Computed values

We ran DFT (PBEsol) on CdTe₅Zn₄ (R3m) and found that its single-crystal elastic constant C13 is 28.35 GPa, its single-crystal elastic constant C33 is 91.68 GPa, its single-crystal elastic constant C44 is 17.80 GPa, its ν_H is 0.307, its longitudinal acoustic velocity (polycrystalline average) is 3.624 km/s and its transverse sound velocity v_t of the polycrystalline aggregate is 1.913 km/s.

When AsCd₂O₆Y (R3) is calculated with DFT (PBEsol), the single-crystal elastic constant C13 is 111.2 GPa, the single-crystal elastic constant C33 is 174.7 GPa, the single-crystal elastic constant C44 is 77.52 GPa, the ν_H is 0.304, the longitudinal acoustic velocity (polycrystalline average) is 6.156 km/s and the transverse sound velocity v_t of the polycrystalline aggregate is 3.268 km/s.

We ran rVV10 on S₇SeSn₃Zr (P3m1) and found that its single-crystal elastic constant C13 is 15.05 GPa, its single-crystal elastic constant C33 is 35.03 GPa, its single-crystal elastic constant C44 is 9.57 GPa and its ν_H is 0.259.

We ran DFT (PBEsol) on Cd₄HgS₅ (R3m) and found that its single-crystal elastic constant C13 is 43.93 GPa, its single-crystal elastic constant C33 is 95.32 GPa, its single-crystal elastic constant C44 is 14.91 GPa, its ν_H is 0.371, its longitudinal acoustic velocity (polycrystalline average) is 3.943 km/s and its transverse sound velocity v_t of the polycrystalline aggregate is 1.784 km/s.

We ran HSE06 hybrid DFT on AlAu₂Zn (P4/mmm) and found that its single-crystal elastic constant C13 is 125.8 GPa, its single-crystal elastic constant C33 is 138.5 GPa, its single-crystal elastic constant C44 is 51.00 GPa, its ν_H is 0.416, its longitudinal acoustic velocity (polycrystalline average) is 3.570 km/s and its transverse sound velocity v_t of the polycrystalline aggregate is 1.355 km/s.

When Cd₂SeTe₃Zn₂ (P-4m2) is calculated with DFT (PBEsol), the single-crystal elastic constant C13 is 40.87 GPa, the single-crystal elastic constant C33 is 63.13 GPa, the single-crystal elastic constant C44 is 23.35 GPa, the ν_H is 0.335, the longitudinal acoustic velocity (polycrystalline average) is 3.534 km/s and the transverse sound velocity v_t of the polycrystalline aggregate is 1.760 km/s.

We ran DFT (PBEsol) on MgS₃TeZn₃ (P3m1) and found that its single-crystal elastic constant C13 is 39.37 GPa, its single-crystal elastic constant C33 is 114.2 GPa, its single-crystal elastic constant C44 is 20.56 GPa, its ν_H is 0.323, its longitudinal acoustic velocity (polycrystalline average) is 4.817 km/s and its transverse sound velocity v_t of the polycrystalline aggregate is 2.465 km/s.

We ran DFT (PBEsol) on YAlWO6 (P312) and found that its single-crystal elastic constant C13 is 107.3 GPa, its single-crystal elastic constant C33 is 204.6 GPa, its single-crystal elastic constant C44 is 77.49 GPa, its ν_H is 0.301, its longitudinal acoustic velocity (polycrystalline average) is 6.538 km/s and its transverse sound velocity v_t of the polycrystalline aggregate is 3.488 km/s.

We ran DFT (PBEsol) on Al₂Fe₃Si (P-3m1) and found that its single-crystal elastic constant C13 is 109.0 GPa, its single-crystal elastic constant C33 is 422.0 GPa, its single-crystal elastic constant C44 is 116.8 GPa, its highest spin magnetic moment among all atomic sites is 0.365 Bohr magnetons, its ν_H is 0.249 and its longitudinal acoustic velocity (polycrystalline average) is 7.858 km/s.

When Br₂Sr₂Te (R-3m) is calculated with rev-vdW-DF2, the single-crystal elastic constant C13 is 10.38 GPa, the single-crystal elastic constant C33 is 18.84 GPa, the single-crystal elastic constant C44 is 8.10 GPa and the ν_H is 0.264.

When AgGaGeSe₄ (I-4) is calculated with HSE06 hybrid DFT, the single-crystal elastic constant C13 is 27.86 GPa, the single-crystal elastic constant C33 is 50.42 GPa, the single-crystal elastic constant C44 is 26.77 GPa, the ν_H is 0.258, the longitudinal acoustic velocity (polycrystalline average) is 3.316 km/s and the transverse sound velocity v_t of the polycrystalline aggregate is 1.895 km/s.

When HfMg₂Ta (P4/mmm) is calculated with DFT (PBEsol), the single-crystal elastic constant C13 is 67.80 GPa, the single-crystal elastic constant C33 is 113.9 GPa, the single-crystal elastic constant C44 is 74.08 GPa, the free-carrier plasma energy averaged over all directions is 4.738 eV, the Drude plasma frequency for light polarized in the basal plane is 5.185 eV and the intraband plasma frequency ω_p (E ∥ c) is 3.686 eV.

We ran DFT (PBEsol) on GaMgNi₂ (P4/mmm) and found that its single-crystal elastic constant C13 is 128.3 GPa, its single-crystal elastic constant C33 is 145.2 GPa, its single-crystal elastic constant C44 is 95.68 GPa, its ν_H is 0.342, its longitudinal acoustic velocity (polycrystalline average) is 5.330 km/s and its transverse sound velocity v_t of the polycrystalline aggregate is 2.614 km/s.

When ILiPbSe (R3m) is calculated with DFT (PBEsol), the single-crystal elastic constant C13 is 20.71 GPa, the single-crystal elastic constant C33 is 48.07 GPa, the single-crystal elastic constant C44 is 17.33 GPa, the ν_H is 0.283, the longitudinal acoustic velocity (polycrystalline average) is 2.837 km/s and the transverse sound velocity v_t of the polycrystalline aggregate is 1.559 km/s.

We ran HSE06 hybrid DFT on HfRh2Cu (P4/mmm) and found that its single-crystal elastic constant C13 is 167.5 GPa, its single-crystal elastic constant C33 is 294.4 GPa, its single-crystal elastic constant C44 is 111.2 GPa, its ν_H is 0.303, its longitudinal acoustic velocity (polycrystalline average) is 5.063 km/s and its transverse sound velocity v_t of the polycrystalline aggregate is 2.692 km/s.

We ran DFT (PBEsol) on AgCuIr₂ (P4/mmm) and found that its single-crystal elastic constant C13 is 198.3 GPa, its single-crystal elastic constant C33 is 243.4 GPa, its single-crystal elastic constant C44 is 78.84 GPa, its free-carrier plasma energy averaged over all directions is 6.771 eV, its Drude plasma frequency for light polarized in the basal plane is 7.530 eV and its intraband plasma frequency ω_p (E ∥ c) is 4.914 eV.

When Sc2GaC (R3m) is calculated with DFT (PBEsol), the single-crystal elastic constant C13 is 42.28 GPa, the single-crystal elastic constant C33 is 173.6 GPa, the single-crystal elastic constant C44 is 28.82 GPa, the free-carrier plasma energy averaged over all directions is 3.470 eV, the Drude plasma frequency for light polarized in the basal plane is 4.053 eV and the intraband plasma frequency ω_p (E ∥ c) is 1.806 eV.

We ran DFT (PBEsol) on AlRh₂W (P4/mmm) and found that its single-crystal elastic constant C13 is 189.0 GPa, its single-crystal elastic constant C33 is 378.3 GPa, its single-crystal elastic constant C44 is 178.6 GPa, its ν_H is 0.262, its longitudinal acoustic velocity (polycrystalline average) is 6.056 km/s and its transverse sound velocity v_t of the polycrystalline aggregate is 3.441 km/s.

We ran HSE06 hybrid DFT on GaMgPt₂ (I4/mmm) and found that its single-crystal elastic constant C13 is 126.4 GPa, its single-crystal elastic constant C33 is 238.2 GPa, its single-crystal elastic constant C44 is 78.44 GPa, its ν_H is 0.323, its longitudinal acoustic velocity (polycrystalline average) is 4.391 km/s and its transverse sound velocity v_t of the polycrystalline aggregate is 2.244 km/s.

When AgAlTe₂ (R-3m) is calculated with DFT (PBEsol), the single-crystal elastic constant C13 is 53.19 GPa, the single-crystal elastic constant C33 is 89.94 GPa, the single-crystal elastic constant C44 is 26.41 GPa, the free-carrier plasma energy averaged over all directions is 3.804 eV, the Drude plasma frequency for light polarized in the basal plane is 3.700 eV and the intraband plasma frequency ω_p (E ∥ c) is 4.004 eV.

We ran DFT (PBEsol) on Cs3AuBr2 (I4/mmm) and found that its single-crystal elastic constant C13 is 3.27 GPa, its single-crystal elastic constant C33 is 28.16 GPa, its single-crystal elastic constant C44 is 2.80 GPa, its ν_H is 0.302, its longitudinal acoustic velocity (polycrystalline average) is 2.031 km/s and its transverse sound velocity v_t of the polycrystalline aggregate is 1.081 km/s.

We ran HSE06 hybrid DFT on CHf₂O (P4/mmm) and found that its single-crystal elastic constant C13 is 90.04 GPa, its single-crystal elastic constant C33 is 595.4 GPa, its single-crystal elastic constant C44 is 115.1 GPa, its ν_H is 0.247, its longitudinal acoustic velocity (polycrystalline average) is 5.825 km/s and its transverse sound velocity v_t of the polycrystalline aggregate is 3.377 km/s.

We ran BEEF-vdW on In₂Rh (P4/mmm) and found that its single-crystal elastic constant C13 is 58.65 GPa, its single-crystal elastic constant C33 is 173.1 GPa, its single-crystal elastic constant C44 is 32.29 GPa, its ν_H is 0.304, its longitudinal acoustic velocity (polycrystalline average) is 4.025 km/s and its transverse sound velocity v_t of the polycrystalline aggregate is 2.137 km/s.

We ran DFT (PBEsol) on AlLa₂O₆Y (R-3) and found that its single-crystal elastic constant C13 is 90.48 GPa, its single-crystal elastic constant C33 is 251.5 GPa, its single-crystal elastic constant C44 is 38.82 GPa, its ν_H is 0.350, its longitudinal acoustic velocity (polycrystalline average) is 5.942 km/s and its transverse sound velocity v_t of the polycrystalline aggregate is 2.856 km/s.

When In2Al2PSb3 (P-4m2) is calculated with DFT (PBEsol), the single-crystal elastic constant C13 is 40.80 GPa, the single-crystal elastic constant C33 is 78.31 GPa, the single-crystal elastic constant C44 is 34.65 GPa, the ν_H is 0.282, the empirically estimated Vickers hardness is 4.100 GPa and the longitudinal acoustic velocity (polycrystalline average) is 4.320 km/s.

We ran rVV10+SOC on MgTlSbCl6 (P312) (remark: doubtful: it relaxed to a cell whose proportions differ from the given one's by over 8%) and found that its single-crystal elastic constant C13 is 16.37 GPa, its single-crystal elastic constant C33 is 18.10 GPa, its single-crystal elastic constant C44 is 9.31 GPa, its ν_H is 0.362, its longitudinal acoustic velocity (polycrystalline average) is 2.919 km/s and its transverse sound velocity v_t of the polycrystalline aggregate is 1.357 km/s.

We ran DFT (PBEsol) on InSe₂Y (R-3m) and found that its single-crystal elastic constant C13 is 28.92 GPa, its single-crystal elastic constant C33 is 80.93 GPa, its single-crystal elastic constant C44 is 29.57 GPa, its ν_H is 0.251, its longitudinal acoustic velocity (polycrystalline average) is 3.720 km/s and its transverse sound velocity v_t of the polycrystalline aggregate is 2.145 km/s.

We ran DFT (PBEsol) on CoPt₇ (I4/mmm) and found that its single-crystal elastic constant C13 is 225.9 GPa, its single-crystal elastic constant C33 is 372.6 GPa, its single-crystal elastic constant C44 is 107.7 GPa, its highest spin magnetic moment among all atomic sites is 2.060 Bohr magnetons, its ν_H is 0.349 and its longitudinal acoustic velocity (polycrystalline average) is 4.446 km/s.

We ran rVV10 on Pb2TeI2 (R-3m) and found that its single-crystal elastic constant C13 is 16.37 GPa, its single-crystal elastic constant C33 is 30.03 GPa, its single-crystal elastic constant C44 is 12.61 GPa and its ν_H is 0.291.

When BNaO₄Zr (I-4) is calculated with HISS, the single-crystal elastic constant C13 is 32.82 GPa, the single-crystal elastic constant C33 is 96.54 GPa, the single-crystal elastic constant C44 is 22.21 GPa, the ν_H is 0.272, the longitudinal acoustic velocity (polycrystalline average) is 5.485 km/s and the transverse sound velocity v_t of the polycrystalline aggregate is 3.070 km/s.

We ran DFT (PBEsol) on BiBr₆K₂Li (R3) and found that its single-crystal elastic constant C13 is 12.44 GPa, its single-crystal elastic constant C33 is 18.71 GPa, its single-crystal elastic constant C44 is 5.36 GPa, its ν_H is 0.363, its longitudinal acoustic velocity (polycrystalline average) is 2.465 km/s and its transverse sound velocity v_t of the polycrystalline aggregate is 1.142 km/s.

We ran DFT (PBEsol) on AlBGa₄N₆ (R3) and found that its single-crystal elastic constant C13 is 104.5 GPa, its single-crystal elastic constant C33 is 406.6 GPa, its single-crystal elastic constant C44 is 111.2 GPa, its ν_H is 0.251, its empirically estimated Vickers hardness is 18.81 GPa and its longitudinal acoustic velocity (polycrystalline average) is 8.287 km/s.